* Ru (space group P6₃/mmc), unsupported (11-20) film with a thickness of 1.76 nm, made, at 300 K, for charge transport in the [1-100] direction in a slab of 13 atomic planes: RPBE on rescaled r²SCAN geometries (remark: not checked against measurements; functionals differ widely on its moments) ballistic conductance per width 16.9 G₀/nm, ballistic conductance per cross-sectional area 0.734 ×10¹⁵ S/m², ratio to the bulk's ballistic conductance per area 0.531, ratio to the bulk's conductivity (at the same constant relaxation time) 0.241, share of the ballistic conductance in the majority spin channel 52 %
* PtSi (space group Pnma), unsupported (001) film with a thickness of 1.19 nm, made, 16 atomic planes, Si termination top and bottom, bulk-truncated d12(Si–Pt) = 0.66 Å, 300 K, I ∥ [100]: RPBE on rescaled r²SCAN geometries (remark: not checked against measurements) ballistic conductance per width (Fermi level shifted by -0.2 eV) 5.01 G₀/nm, ballistic conductance per width (Fermi level shifted by -0.1 eV) 4.42 G₀/nm, ballistic conductance per width (Fermi level shifted by +0.1 eV) 4.67 G₀/nm, ballistic conductance per width (Fermi level shifted by +0.2 eV) 6.23 G₀/nm
* NiAl (space group Pm-3m), unsupported (100) film with a thickness of 1.86 nm, made, 13-atomic-layer slab, Al termination on both surfaces, 300 K, current ∥ [010]: RPBE on rescaled r²SCAN geometries (remark: not checked against measurements) ballistic conductance per width (Fermi level shifted by -0.2 eV) 23.8 G₀/nm, ballistic conductance per width (Fermi level shifted by -0.1 eV) 23.0 G₀/nm, ballistic conductance per width (Fermi level shifted by +0.1 eV) 24.4 G₀/nm, ballistic conductance per width (Fermi level shifted by +0.2 eV) 24.1 G₀/nm
* Ir (space group Fm-3m), unsupported (110) film with a thickness of 1.09 nm, made, 8 atomic planes, ordered array of 9.5 H adatoms per nm² on the upper surface, at 300 K, current flow in the [001] direction: r2SCAN (remark: not checked against measurements) ballistic conductance per width (Fermi level shifted by -0.2 eV) 13.8 G₀/nm, ballistic conductance per width (Fermi level shifted by -0.1 eV) 15.5 G₀/nm, ballistic conductance per width (Fermi level shifted by +0.1 eV) 13.3 G₀/nm, ballistic conductance per width (Fermi level shifted by +0.2 eV) 14.6 G₀/nm